Compound	System	Functional	Remark	net charge on Hf from ground-state IAO population analysis [e]
monolayer WSe₂ capped with amorphous HfO₂	Hf atom (bonded to 7 O at 2.05 to 2.50 Å and 1 Cl at 2.38 Å; bonded to the added Cl; 2.8 Å into the amorphous HfO2 from the interface) at an O dangling bond (backed by one Hf) with Cl in place of the O (charge 0; 1.2 Å into the amorphous HfO2 from the interface) in a stack	HSE06 on HSE06+D3(BJ) geometries	one small model of the interface	1.48